First-principles data

Ni₆SiSb in P4/mmm, bismuth-on-antimony substitution (BiSb), sublattice concentration 1/4 | MACE-MPA-0 (machine-learned potential) | substitution energy E_sub: 1.12 eV
Sr₃PtSn₃ in P1̄, calcium-on-strontium substitution (CaSr) (15-fold site), sublattice concentration 1/12 | PET-OMat-S (machine-learned potential) | substitution energy E_sub: 0.04 eV
Ru4Al3B2 in P4/mmm, Ge substituting for Al (next to 2 Al, 4 B and 8 Ru), 1 in 12 | r2SCAN meta-GGA | substitution energy E_sub: 2.54 eV
WMoSSe3 in Pmm2, P substituting for S, 1 in 8 | DFT (PBEsol) (remark: doubtful: it includes the strain energy of another functional's geometry) | substitution energy E_sub: 1.72 eV
MnCoSn₄ in C2/m, nickel-on-cobalt substitution (NiCo), sublattice concentration 1/4 | DFT (PBEsol) | substitution energy E_sub: -0.02 eV
CaScZn₄ in F4̄3m, hafnium-on-scandium substitution (HfSc), sublattice concentration 1/4 | r2SCAN meta-GGA | substitution energy E_sub: 0.92 eV
AuAg₂ in Fddd, copper-on-silver substitution (CuAg) (next to 8 Ag and 4 Au), sublattice concentration 1/16 | r2SCAN+SOC (remark: doubtful: it includes the strain energy of another functional's geometry) | substitution energy E_sub: 0.31 eV
ScSb₃S₆ in P2₁/m, lanthanum-on-scandium substitution (LaSc), sublattice concentration 1/4 | HSE06+D3(BJ) (remark: doubtful: it includes the strain energy of another functional's geometry) | substitution energy E_sub: -0.93 eV
eta-Ti₃Cu₃O, carbon-on-oxygen substitution (CO), sublattice concentration 1/4 | DFT (PBEsol) | substitution energy E_sub: 3.48 eV
Pd₅Zn₂Si in Pbam, copper-on-zinc substitution (CuZn), sublattice concentration 1/8 | HSE06 hybrid DFT (remark: doubtful: it includes the strain energy of another functional's geometry) | substitution energy E_sub: 0.93 eV
CsB3H3 in Fm-3m, Si substituting for B, 1 in 24 | DFT-LDA (remark: doubtful: it includes the strain energy of another functional's geometry) | substitution energy E_sub: 3.44 eV
Sr₂Au₄InSn₃ in C222, platinum-on-gold substitution (PtAu) (site 2 of 3), sublattice concentration 1/12 | r2SCAN meta-GGA | substitution energy E_sub: -0.52 eV
BaMgZn₂Al₂ in P3̄m1, indium-on-zinc substitution (InZn), sublattice concentration 1/8 | r2SCAN meta-GGA | substitution energy E_sub: 0.02 eV
In3AlP2As2 in Amm2, Ge substituting for As, 1 in 8 | r2SCAN meta-GGA | substitution energy E_sub: 1.72 eV
Ba₅Sn₂Bi in Fmmm, lead-on-bismuth substitution (PbBi), sublattice concentration 1/4 | DFT (PBEsol) | substitution energy E_sub: 0.97 eV
beta-MoB₂ in R3̄m, aluminum-on-molybdenum substitution (AlMo), sublattice concentration 1/8 | r2SCAN meta-GGA | substitution energy E_sub: 1.60 eV
Ca2PdAu3In2 in P3m1, Na substituting for Ca (14-fold site), 1 in 8 | HSE06 hybrid DFT | substitution energy E_sub: 1.48 eV
CdZn₃Se₄ in P4̄m2, sulfur-on-selenium substitution (SSe) (next to 4 Zn), sublattice concentration 1/16 | DFT-LDA (remark: doubtful: it includes the strain energy of another functional's geometry) | substitution energy E_sub: -0.71 eV
Cu₃AsS₄ in P4̄3m, titanium-on-copper substitution (TiCu), sublattice concentration 1/12 | HSE06 hybrid DFT (remark: doubtful: it includes the strain energy of another functional's geometry) | substitution energy E_sub: -2.04 eV
LaNiAuSn₂ in Cmme, antimony-on-tin substitution (SbSn) (5-fold site), sublattice concentration 1/12 | DFT (PBEsol) | substitution energy E_sub: -0.12 eV
RuRh₂Al₃ in P4/mmm, indium-on-aluminum substitution (InAl) (8-fold site), sublattice concentration 1/12 | DFT-LDA (remark: doubtful: it includes the strain energy of another functional's geometry) | substitution energy E_sub: 1.88 eV
ilmenite CdSnO₃ in R3̄, yttrium-on-tin substitution (YSn), sublattice concentration 1/8 | PET-OMat-S (machine-learned potential) | substitution energy E_sub: -3.21 eV
Cu₂SnTe₃ in Cm, magnesium-on-tin substitution (MgSn), sublattice concentration 1/5 | r2SCAN meta-GGA | substitution energy E_sub: -1.37 eV
corundum-type In₂S₃, copper-on-indium substitution (CuIn), sublattice concentration 1/12 | vdW-DF-C09 (remark: doubtful: it includes the strain energy of another functional's geometry) | substitution energy E_sub: 2.52 eV